Calculated properties

crystal & system & theory & remark & result \\
\hline
gaseous TaMeCl2 & name: dichloro(methyl)tantalum & B2GP-PLYP-D3(BJ)//ωB97X-D3(BJ) & the singlet is spin-contaminated, so the true gap may differ much; a ground state's spin is unsure & singlet–triplet electronic energy gap (E_S − E_T) 0.03 eV \\
molecular H2 at an interstitial site in a-Ga-Zn-O (Ga:Zn atomic ratio 5:1) & mean over positions adjacent to cavities, electron chemical potential at the CBM, measured from H2 gas & r2SCAN & a learned potential made the glass; not checked against measurements & formation energy of the 0 charge state without dissociation of H2 0.19 eV \\